Computed values

Crystal  Symmetry  Case  Method  Remark  e²qQ/h (⁹¹Zr) [MHz]  Spin density integrated over the atom's Voronoi cell [electrons]
monoclinic zirconia  P2_1/c, No. 14  pair made of a F interstitial defect and a Ga-for-Zr substitution, charge -1, spin 1/2, about C1 symmetry, nucleus: Zr with 7 O at 2.09 to 2.29 Å and 1 F at 2.15 Å, 2.22 Å from the atom with the most spin  PBEsol on HSE06 geometries  this charge is never the stable one  -26.9  -0.010